Formula; Symmetry; Method; Remark; Result
β-indium monoselenide; P63/mmc, no. 194; PBE+D3(BJ); -; volume 30 Å³ per atom
AuGaO3; C2/c, no. 15; SCAN; doubtful: it includes the strain energy of another functional's geometry; energy of formation -1.0 eV per atom
Mg5Zn2O7; I4/mmm, no. 139; SevenNet-0 (machine-learned potential); -; volume 10 Å³ per atom
Pb2RuNbO6; P4/mmm; SevenNet-l3i5 (machine-learned potential); -; lowest optical phonon at the zone centre (negative if imaginary) -82.93 cm⁻¹